{"compound": "F6IrZn", "space_group": "R-3, No. 148", "method": "HSE06", "sizes of the largest moments within atomic spheres (Ir) [μB]": 0.55}